According to r2SCAN, Sc2NiSe (space group Cmcm) has a DOS at the Fermi level of 0.74 per eV per atom.